compound, system, functional, remark, result
reaction Rh(CH2CHCHCH2)(Cp)* → Rh(CH2CHCHCH)(Cp)* + H* on Rh(111) precovered with 12.7 H per nm², simulation cell of 1.57 nm² in the surface plane, harmonic transition-state theory on rev-vdW-DF2, "this method missed its lab check on clean surfaces' barriers; may be too fast, as any rise to the separated fragments isn't counted", "log10 of the reactive uptake coefficient at 300 °C, excluding site blocking by the layer 0.0"
"elementary step CH3CH2OH* ⟶ CH3CH2O* + H* on a Ru(0001) surface precovered with 1,5-cyclooctadiene at 1.3 nm⁻²", "1.59 nm² cell, cod: 1,5-cyclooctadiene", harmonic transition-state theory on r2SCAN+rVV10//rev-vdW-DF2, the same calculation in rev-vdW-DF2 missed its lab check on clean surfaces' barriers; any barrier to entering the layer is left out, "log10 of the reactive uptake coefficient at 300 °C, excluding site blocking by the layer -0.7"
MoCl5* → MoCl4* + Cl* on Mo(321) precovered with 5.4 Si/nm², simulation cell of 1.11 nm² in the surface plane, harmonic transition-state theory on rev-vdW-DF2, "this method missed its lab check on clean surfaces' barriers; may be too fast, as any rise to the separated fragments isn't counted", log10 of the reaction probability per incident gas molecule at 300 °C 0.0
reaction Ir(C2H4)2(acac)* → Ir(CH3C(O)CC(CH3)O)(C2H4)2* + H* on Ir(211) precovered with 2.2 B per nm², "1.82 nm² cell, acac: acetylacetonate", harmonic transition-state theory on r2SCAN+rVV10//rev-vdW-DF2, "the same calculation in rev-vdW-DF2 missed its lab check on clean surfaces' barriers; may be too fast, as any rise to the separated fragments isn't counted", log10 of the reaction probability per incident gas molecule at 300 °C 0.0